Computed values

According to r2SCAN, Cs3 K1 O8 Ru2 (space group #164) has an n-type DOS effective mass of 17 m_e, an effective density of states for electrons at T = 300 K of 1.7e+21 cm⁻³, a splitting between the lowest CB and the next like-spin CB of 0.01 eV, a m_h* of 27 m_e, a hole density-of-states effective mass of 18 m_e and a hole effective density of states (Nv) at 300 K of 1.9e+21 cm⁻³.
At the r2SCAN+rVV10 level, Ce1 Cs3 La2 Te6 (space group #12) shows an n-type DOS effective mass of 14 m_e, an effective density of states for electrons at T = 300 K of 1.3e+21 cm⁻³, a splitting between the lowest CB and the next like-spin CB of 0.00 eV, an energy separation to the opposite-spin conduction band minimum of 0.07 eV, a hole density-of-states effective mass of 17 m_e and a hole effective density of states (Nv) at 300 K of 1.8e+21 cm⁻³.
At the r2SCAN level, Bi3 O9 Sb1 Ti1 (space group #4) shows an n-type DOS effective mass of 3.7 m_e, an effective density of states for electrons at T = 300 K of 1.8e+20 cm⁻³, an energy of the next conduction band above the lowest one of 0.00 eV, a m_h* of 5.0 m_e, a hole density-of-states effective mass of 10 m_e and a hole effective density of states (Nv) at 300 K of 8e+20 cm⁻³.
According to r2SCAN, 8H-zinc(II) sulfide has an n-type DOS effective mass of 0.20 m_e, an effective density of states for electrons at T = 300 K of 2.2e+18 cm⁻³, an energy of the next conduction band above the lowest one of 0.43 eV, a m_h* of 1.1 m_e, a hole density-of-states effective mass of 1.9 m_e and a hole effective density of states (Nv) at 300 K of 6.5e+19 cm⁻³. Experiment gives ZnS (phase not stated) a hole mass of 0.58 m_e (300 K, zincblende and wurtzite not distinguished).
At the r2SCAN+U level, BeCr2PaO6 (space group P1) shows an n-type DOS effective mass of 18 m_e, an effective density of states for electrons at T = 300 K of 1.9e+21 cm⁻³, a splitting between the lowest CB and the next like-spin CB of 0.01 eV, a m_h* of 7.2 m_e, a hole density-of-states effective mass of 9.8 m_e and a hole effective density of states (Nv) at 300 K of 7.7e+20 cm⁻³.
At the r2SCAN level, Ac1 Er1 Np1 O6 (space group #163) shows an n-type DOS effective mass of 20 m_e, an effective density of states for electrons at T = 300 K of 2.2e+21 cm⁻³, a splitting between the lowest CB and the next like-spin CB of 0.00 eV, an energy separation to the opposite-spin conduction band minimum of 0.08 eV, a hole density-of-states effective mass of 21 m_e and a hole effective density of states (Nv) at 300 K of 2.5e+21 cm⁻³.
According to r2SCAN, Ag3 As2 Mg1 O8 (space group #1) has an n-type DOS effective mass of 3.0 m_e, an effective density of states for electrons at T = 300 K of 1.3e+20 cm⁻³, a splitting between the lowest CB and the next like-spin CB of 2.78 eV, an energy separation to the opposite-spin conduction band minimum of 1.42 eV, a m_h* of 8.2 m_e and a hole density-of-states effective mass of 10 m_e.
According to r2SCAN+U, Ca1 Ni1 O9 P2 V1 (space group #62) has an n-type DOS effective mass of 12 m_e, an effective density of states for electrons at T = 300 K of 1.1e+21 cm⁻³, a splitting between the lowest CB and the next like-spin CB of 0.00 eV, a m_h* of 30 m_e, a hole density-of-states effective mass of 13 m_e and a hole effective density of states (Nv) at 300 K of 1.1e+21 cm⁻³.
At the r2SCAN+rVV10 level, Mg(ClO2)2·6H2O (space group #137) shows an n-type DOS effective mass of 2.3 m_e, an effective density of states for electrons at T = 300 K of 8.7e+19 cm⁻³, an energy of the next conduction band above the lowest one of 0.00 eV, a m_h* of 36 m_e, a hole density-of-states effective mass of 30 m_e and a hole effective density of states (Nv) at 300 K of 4e+21 cm⁻³.
According to r2SCAN, F2 Mn2 O1 Ra2 Se2 (space group #139) has an n-type DOS effective mass of 0.94 m_e, an effective density of states for electrons at T = 300 K of 2.3e+19 cm⁻³, a splitting between the lowest CB and the next like-spin CB of 0.77 eV, a m_h* of 1.9 m_e, a hole density-of-states effective mass of 3.7 m_e and a hole effective density of states (Nv) at 300 K of 1.8e+20 cm⁻³.
According to r2SCAN+rVV10, CaPu2Cl8 (space group C2/m) has an n-type DOS effective mass of 33 m_e, an effective density of states for electrons at T = 300 K of 4.7e+21 cm⁻³, a splitting between the lowest CB and the next like-spin CB of 0.00 eV, a hole density-of-states effective mass of 27 m_e, a hole effective density of states (Nv) at 300 K of 3.6e+21 cm⁻³ and an energy separation to the next valence band of the same spin of 0.00 eV.
At the r2SCAN+rVV10 level, Pb1 Se4 Tl2 Zr1 (space group #15) shows an n-type DOS effective mass of 0.36 m_e, an effective density of states for electrons at T = 300 K of 5.4e+18 cm⁻³, an energy of the next conduction band above the lowest one of 0.29 eV, a m_h* of 0.31 m_e, a hole density-of-states effective mass of 0.33 m_e and a hole effective density of states (Nv) at 300 K of 4.8e+18 cm⁻³.